First-principles data

PBEsol predicts that Sr2Pt2GaAl [C2/c] has a lattice constant a of 8.762 Å, a lattice constant b of 14.23 Å and a lattice constant c of 6.173 Å.
PET-MAD-S 1.6+D3(BJ) (machine-learned potential) gives K2SBrCl5 [I4mm] a shear modulus (Hill average) of 12.03 GPa, a Young's modulus (Hill average) of 29.96 GPa, a highest zone-centre vibration of the computed cell of 365.8 cm⁻¹, an energy of mixing from K2SCl6 and K2SBr6 in the Fm-3m structure of 4.119 meV/atom, a Poisson's ratio (Hill average) of 0.246 and a longitudinal speed of sound in a polycrystal of 3.665 km/s.
HSE06 predicts that the (110) surface of Ag7Cu3 [P4mm] (8.0 Å film) (remark: doubtful) has a density of states within about 0.2 eV of the Fermi level of 0.206 states/eV per atom.
MACE-MPA-0 (machine-learned potential) predicts that a (001)-oriented Rb surface [I4/mmm] (16.0 Å film) (remark: doubtful) has a surface energy of 0.05 J/m².